First-principles data

B7 N5 P2 in I-4m2 was studied in vdW-DF-cx, where its electron band mass equals 0.84 m_e.